PBE0-D3(BJ)//ωB97X-D3(BJ) run on the gas-phase ion-pair formation e⁻ + Sb(CF3)3 → Sb(CF3)2⁻ + CF3⁺ + e⁻ (remark: not checked against measurements) finished: thermochemical reaction threshold ΔE(0 K) = 8.93 eV
r²SCAN+rVV10 on rescaled r²SCAN geometries run on cubic molybdenum silicide (Mo3Si) (Pm-3n, #223), diffusion of interstitial hydrogen (remark: not checked against measurements) finished: classical energy barrier to three-dimensional migration (no ZPE) = 0.35 eV, migration energy Em for three-dimensional diffusion including r2SCAN ZPE = 0.28 eV
r2SCAN run on c-BP, point defect F_i (remark: the spin is unsure; a lower state may be missing) finished: no. of unpaired electrons for defect charge +1 = 0.0, no. of unpaired electrons for defect charge 0 = 1, no. of unpaired electrons for defect charge -1 = 0.0, F local moment for q = 0 (PAW sphere) = 0.04 μ_B
HSE06 ΔSCF on r²SCAN+rVV10 geometries run on amorphous InGaZnO4 with 6.9 OH per nm², Si atom (in a molecule with no bond to the surface; bonded to N and 3 C) of intact adsorbed SiMe3(NMe2), coverage 0.86 per nm² (remark: not checked against measurements; one small patch, and a learned potential made the glass; the surface is metastable, as it has a lower form) finished: Si 2p3/2 XPS chemical shift vs. Si bonded to N and 3 C in gas-phase DMATMS = -0.43 eV
B2GP-PLYP-D3(BJ)//ωB97X-D3(BJ) run on reaction BCl(OH)(g) + e⁻ → BCl⁺(g) + OH⁻(g) + e⁻ (remark: not checked against measurements) finished: thermochemical reaction threshold ΔE(0 K) = 12.70 eV
LAK on r²SCAN geometries run on amorphous phase of In-Ga-Zn-O with 10:1:1 cation stoichiometry, O atom (bonded to 3 In and 1 Zn; 2.61 Å from the defect) at interstitial H (charge -1; as H on metal; nearest metals In at 1.7 Å, In at 2.2 Å, Zn at 2.3 Å, Zn at 3.4 Å and In at 3.5 Å) (remark: such values missed their lab check; a learned potential made the glass; usually not the lowest form at this charge; includes a lasting rearrangement of the glass) finished: C_Q (e²qQ/h) of ¹⁷O = -1.37 MHz
r²SCAN ΔSCF run on alpha-Al2O3 (R-3c, #167), H_i–F_O pair, charge -2, atom: O with 3 Al at 1.80 to 1.85 Å and 1 F at 2.29 Å, 2.3 Å from the defect (remark: such values missed their lab check) finished: binding-energy shift of the O 1s photoemission peak from its position in the defect-free material = -1.65 eV, initial-state component of the oxygen 1s XPS chemical shift, referenced to the defect-free host = -1.69 eV, ΔEB(O 1s) due to final-state effects (vs. the pristine host) = 0.04 eV
rev-vdW-DF2 run on decomposition of surface-bound CH3C(CH)O to surface-bound CH3C(C)O and hydrogen adatom on Mo(321) (remark: this method missed its lab check) finished: activation energy from the adsorbed reactant = 0.32 eV
r²SCAN ΔSCF on r²SCAN+rVV10 geometries run on pristine ruthenium (0001) substrate, Cl atom (in Cl2Ti; bonded to Ti, and to Ru of the surface; one of 2 alike) of the adsorbed product of the step TiCl3* → TiCl2* + Cl* (earlier: TiCl4 dissociates at its bond to Cl), adsorbate coverage of 0.99 per nm² (remark: not checked against measurements; the product may have lower forms) finished: Cl 2p3/2 binding energy plus the adsorbate-free surface's work function minus the 2p3/2 binding energy of Cl bonded to Ti in gaseous TiCl4 = -2.32 eV, initial-state contribution to the chlorine 2p3/2 chemical shift from chlorine bonded to titanium in TiCl4 vapour, corrected by adding the adsorbate-free substrate's work function = 0.05 eV, screening term in ΔEB(Cl 2p3/2) relative to Ti-bound Cl in TiCl4(g), with the adsorbate-free work function φ added to the Fermi-referenced EB = -2.37 eV
a collision-limit estimate on CCSD(T)//PBE0-D3(BJ) run on gas-phase reaction Si(OMe)3(OEt) → Si(OMe)2(OEt) + OMe (remark: not checked against measurements) finished: upper limit of log10 k∞ (k∞ in s⁻¹) at 200 °C = -38.4, upper limit of log10 k∞ (k∞ in s⁻¹) at 300 °C = -28.3, upper limit of log10 k∞ (k∞ in s⁻¹) at 400 °C = -21.2
ωB97M-V//r²SCAN+rVV10 run on a-SiO2 substrate with 4.1 Si-CH3 sites per square nanometre, inhibitor layer of aniline (bound by aniline → C6H6N* + H*, opening a bond of the surface), A = 1.45 nm² per cell (remark: r2SCAN+rVV10 missed its lab check on layers' densities and losses; one patch of a glass that a learned potential made; sensitive to the site; the slab may have a lower form; this layer may not form) finished: stepwise reaction energy per added molecule for a coverage increase from 0 to 0.7 molecules/nm² = -1.32 eV, stepwise reaction energy per added molecule for a coverage increase from 0.7 to 1.4 molecules/nm² = -0.62 eV, stepwise reaction energy per added molecule for a coverage increase from 1.4 to 2.1 molecules/nm² = -0.66 eV, stepwise reaction energy per added molecule for a coverage increase from 2.1 to 2.8 molecules/nm² = -0.20 eV, stepwise reaction energy per added molecule for a coverage increase from 2.8 to 3.4 molecules/nm² = 0.40 eV
HSE06 run on α-quartz GeO2, V_O–V_O pair, charge -1, spin 1/2, about C2 symmetry, nucleus: O with 2 Ge at 1.72 to 1.82 Å, 3.78 Å from the atom with the most spin, mean of 2 alike finished: a_iso(¹⁷O) = -35.4 MHz, anisotropic part b of the ¹⁷O hyperfine interaction (A∥ = a_iso + 2b) = -3.88 MHz, ¹⁷O quadrupolar coupling constant CQ = -7.89 MHz, EFG asymmetry parameter η = 0.43, spin density integrated over the atom's Voronoi cell = 0.025 electrons, s-projected spin magnetization within the atom's PAW sphere = 0.004 electrons
ωB97M-V//ωB97X-D3(BJ) run on gaseous MnF3⁺, cation of: manganese trifluoride finished: ground state multiplicity M = 4
CCSD(T)//ωB97X-D3(BJ) run on gas-phase ion-pair formation e⁻ + tBuCHO → (CH3)2CCHO⁺ + CH3⁻ + e⁻, parent molecule: 2,2-dimethylpropanal (remark: not checked against measurements) finished: thermochemical reaction threshold ΔE(0 K) = 11.44 eV
r2SCAN run on SiC (P63mc), interstitial Si at the Si core of the Frank partial of vacancy type, 4H polytype, Burgers vector 1/4[0001], line along ⟨11-20⟩, fault plane (0001), lowest core structure found, one defect per 12.3 Å of line (remark: not checked against measurements) finished: (+2/+1) transition level above the bulk valence band maximum for the defect at the dislocation core = 0.85 eV, (+1/-2) transition level above the bulk valence band maximum for the defect at the dislocation core = 1.45 eV, ε(+3/+2) − E_VBM in the bulk = 0.53 eV, ε(+2/0) − E_VBM in the bulk = 1.81 eV
HSE06 run on an adatom of N on free-standing monolayer 2H-MoSe2 (remark: the same atoms are lower as another defect; such sites, shapes and spins missed their lab check) finished: q_Bader(N), charge state 0 = -0.98 e, overall spin moment when the charge is -1 = 0.0 μ_B, nearest-neighbor N–Se distance in charge state -1 = 1.64 Å, height of nitrogen above the surface atomic plane of the 2D layer (charge state -1) = 1.64 Å, q_Bader(N), charge state -1 = -0.98 e
r²SCAN ΔSCF on r²SCAN+rVV10 geometries run on bare Pnma-NiSi(010) (shortest cell edge along b), C atom (bonded to 3 H and N; one of 2 alike) of intact adsorbed HNMe2, adsorbate coverage of 0.89 per nm² (remark: not checked against measurements; the thin slab distorts; the surface is metastable, as it has a lower form) finished: core-level C 1s binding-energy shift (relative to C bonded to 3 H and N in gaseous HNMe2, after adding the adsorbate-free surface's work function) = -0.34 eV, initial-state part of the C 1s shift (relative to C bonded to 3 H and N in gaseous HNMe2, after adding the adsorbate-free surface's work function) = 2.06 eV, final-state (screening) part of the C 1s shift (relative to C bonded to 3 H and N in gaseous HNMe2, after adding the adsorbate-free surface's work function) = -2.40 eV
r2SCAN run on amorphous In-Ga oxide (In:Ga = 1:1), In atom (bonded to 5 O; 3.47 Å from the defect) at an O vacancy (charge 0; the missing O was bonded to 1 In and 3 Ga; nearest metals In at 1.5 Å, Ga at 1.6 Å, Ga at 2.7 Å, Ga at 2.7 Å and Ga at 3.1 Å) (remark: not checked against measurements; a learned potential made the glass; includes a lasting rearrangement of the glass; with the core hole its sign may differ) finished: initial-state In 1s core-level shift (CLS) from the mean In binding energy in the defect-free film = 0.39 eV, initial-state contribution to the In 1s binding energy shift, referenced to the same atom with no defect present = 0.05 eV
r²SCAN on r²SCAN+rVV10 geometries run on Pbcn ZrO2 (111) slab in vacuum (5 cation layers), indexed in a 5.0 × 5.6 × 5.2 Å basis, double-sided H2O adsorption, 2 per side per 48 Å² cell (remark: not checked against measurements; the Pbcn crystal isn't quite a minimum; it may have no barrier to the lower form; sensitive to the arrangement of H; only metastable) finished: vacuum-level difference ΔE_vac between the two sides (absolute value) = 0.00 eV
r²SCAN+rVV10//rev-vdW-DF2 run on elementary step COOH* + * → CO* + OH* on Ni(111) (remark: the same calculation in rev-vdW-DF2 missed its lab check) finished: activation energy from the adsorbed reactant = 0.44 eV
HSE06 + Boltzmann transport with a constant mean free path run on Nb5B6 (Cmmm), r2SCAN structure, axes a < c < b (remark: the same calculation in r2SCAN missed its lab check) finished: low-field ordinary Hall constant at 295 K for a field applied along the a direction (positive if hole-like) = -5.29 ×10⁻¹⁰ m³/C, low-field ordinary Hall constant at 295 K for a field applied along the b direction (positive if hole-like) = -2.69 ×10⁻¹⁰ m³/C, normal Hall coefficient at 295 K in a weak magnetic field parallel to c (negative for n-type conduction) = -0.717 ×10⁻¹⁰ m³/C, ordinary RH at 295 K (low-field limit, directional average, negative if electron-like) = -2.90 ×10⁻¹⁰ m³/C
transition-state theory on ωB97M-V//r²SCAN+rVV10 run on β-Si3N4(0001) with 6.0 NH2 and 6.0 NH per nm², reaction N-H* + Hf(OtBu)4 → N-Hf(OtBu)3* + tBuOH (first ligand exchange), 1.50 nm² cell (remark: r2SCAN+rVV10 missed its lab check on barriers) finished: log10 of the rate coefficient in s⁻¹ for crossing the barrier out of the adsorbed state at 100 °C = 3.1, log10 of the rate coefficient in s⁻¹ for crossing the barrier out of the adsorbed state at 200 °C = 5.1, log10 of the rate coefficient in s⁻¹ for crossing the barrier out of the adsorbed state at 300 °C = 6.5, log10 of the rate coefficient in s⁻¹ for crossing the barrier out of the adsorbed state at 400 °C = 7.4
LC-ωPBE-D3(BJ)/SMD//B3LYP-D4 run on the aqueous cleavage of the Si-N bond of Si(NH2)F2-NHSiH3 (a cluster model of silicon nitride) by water (helped by H3PO4), 3 further explicit waters, etchant at 1 mol/L, associative path (remark: this method missed its lab check; probably overstates the barrier, as another protonated group would leave first; ωB97M-V's Si-N barriers are far below those from measured etch rates) finished: Gibbs energy of activation at 25 °C taken as the largest increase from the reactants or any preceding minimum = 66.2 kJ/mol, log10 of the Eyring rate constant per bond (s⁻¹) at 25 °C and 1 M etchant = 1.2
PBEsol on rescaled r²SCAN geometries run on Ir (Fm-3m), free-standing 0.27 nm thick (110) film, 2 atomic layers (remark: this method missed its lab check on elements' work functions) finished: Φ = 5.31 eV
r²SCAN+rVV10 run on (Y, Ta)-codoped t-Hf0.5Zr0.5O2 (P42/nmc) with dopants on 6.25% and 6.25% of cation sites, respectively, 0% biaxial strain relative to the polar phase's (001) plane, lowest-energy orientation for this phase, one Hf14Zr14Y2Ta2O64 SQS cell (remark: not checked against measurements) finished: shortest cell edge in the pseudocubic setting = 5.050 Å, intermediate pseudocubic lattice parameter = 5.077 Å, longest pseudocubic lattice parameter = 5.255 Å
PBEsol with a finer k-mesh on r²SCAN+rVV10 geometries run on tetragonal (P4mm) PbTiO3(001) sandwiched between SrO-terminated SrRuO3(001) electrodes under short-circuit conditions, TiO2-terminated film of 17 cation planes under -3% biaxial strain, cubic perovskite SrRuO3 electrodes coherently strained to the film, sharp interfaces, monodomain (remark: the same calculation in r2SCAN+rVV10 missed its lab check; sensitive to spin; carriers spilled into the film in r2SCAN+rVV10, so barriers and fields reflect a pinned band edge, not the interface; includes any change in the interface's bonding) finished: ΔφBn on switching P from pointing toward the electrode to pointing away from it = 2.25 eV
r2SCAN run on 4H-SiC (space group P6₃mc) in which B replaces 2.78% of the C atoms (1.3×10²¹ cm⁻³), neutral impurity under periodic boundary conditions, cubic-like (k) site surrounded by 4 Si, site-symmetry group 3m, cell held at the undoped r2SCAN lattice, without spin-orbit coupling (remark: not checked against measurements; another form is close in energy, and other methods may prefer it; its carriers are neither clearly free nor bound; the valence band edge is ill-defined) finished: ΔE on doping, lowest split VBM level (minority spin) = -0.236 eV, spectral weight of the lowest-lying minority-spin level derived from the valence-band edge = 45 %, minority-spin VB edge shift (doped − undoped), second-lowest split level = 0.432 eV, spectral weight of the second-lowest-energy component of the split valence band maximum in the minority-spin channel = 53 %
r²SCAN+rVV10 run on tetragonal (P42/nmc) Hf0.5Zr0.5O2 with uncompensated O vacancies on 3.12% of the O sites, +2% biaxial strain relative to the polar phase's (111) plane, lowest-energy orientation for this phase, one Hf16Zr16O62 SQS cell (remark: not checked against measurements; the tetragonal cell is distorted, and is tetragonal only on average) finished: one third of the trace of the optical dielectric tensor = 5.28
r²SCAN+rVV10//rev-vdW-DF2 run on the reaction CH2CH* → C2H2* + H* on Mo/N-terminated β-Mo2N(001) (remark: the same calculation in rev-vdW-DF2 missed its lab check) finished: activation energy from the adsorbed reactant = 0.38 eV
LAK on r²SCAN geometries run on amorphous phase of In-Ga-Zn-O with 2:1:1 cation stoichiometry, Ga atom (bonded to 4 O; 3.61 Å from the defect) at interstitial H (charge -1; as H on metal; nearest metals In at 1.8 Å, In at 1.9 Å, Ga at 2.8 Å, In at 3.4 Å and Ga at 3.5 Å) (remark: such values missed their lab check; a learned potential made the glass; usually not the lowest form at this charge) finished: ⁷¹Ga quadrupole coupling constant (C_Q) = 21.2 MHz
ωB97M-V//ωB97X-D3(BJ) run on gas-phase dissociative ionization e⁻ + SiMe2(SMe) → SiMe(SMe) + CH3⁺ + 2 e⁻ (remark: not checked against measurements) finished: thermochemical reaction threshold ΔE(0 K) = 11.78 eV
one-shot HSE06 on r²SCAN+rVV10 orbitals and geometries run on freestanding (001)-oriented tetragonal HfO2 (P42/nmc) thin film with a thickness of 6 cation layers, hkl in the 3.6 × 3.6 × 5.2 Å cell setting, O → 2 F substitution at a coverage of 2 per 25 Å² on each surface (remark: not checked against measurements; it may have no barrier to the lower form; only metastable; the k-mesh can miss a band edge) finished: E_vac − E_CBM(bulk) averaged over both faces = 3.08 eV